First-principles data

compound  space group  case  functional  result  experiment
ScBiFe2O6  R3  spins alternating (0001) planes  DFT-PBEsol  computed smallest valence-to-conduction band gap at the same k-point 0.864 eV  -
Ca3 F2 Sn1  Cmcm  at 1 GPa  hybrid DFT (HSE06)  computed smallest valence-to-conduction band gap at the same k-point 1.514 eV; median ħω of optical transitions 2.852 eV  -
Ge1 La1 N2 O2 Y1  P3m1  -  DD-RSH-CAM  computed smallest valence-to-conduction band gap at the same k-point 3.261 eV  -
SrCdGeSe4  Ama2  -  DFT (r2SCAN)  computed smallest valence-to-conduction band gap at the same k-point 1.873 eV  band gap 1.9 eV (orthorhombic)